DFT results

pristine β-Ga2O3(010), surface Ga atom (bonded to 5 O, and to O of the adsorbate; 1.6 Å below the adsorbate-free surface's top heavy atom) beside intact adsorbed acetic acid, surface coverage 0.73 nm⁻²
functional: HSE06 ΔSCF on r2SCAN+rVV10 geometries
remark: its lab check passed, but had no case like this; the surface is metastable, as it has a lower form; its calibration, in a metal, may not carry over; at best metastable, as a reacted form is lower; a bond of the surface opens
binding energy Eb of the gallium 2p3/2 level with respect to the vacuum level of the surface without adsorbates (calibrated to one measured line): 1123.26 eV

bulk InSb (F-43m) in which 6.25% of the antimony sites are occupied by carbon (impurity density 9.0×10²⁰ cm⁻³), regular array of uncharged dopant atoms, r2SCAN+rVV10-optimized cell of the undoped host, spin-orbit effects omitted
functional: LAK on r2SCAN geometries
remark: not checked against measurements
Fermi level position below the valence band maximum of the undoped host at the same hole concentration with a jellium background: 0.303 eV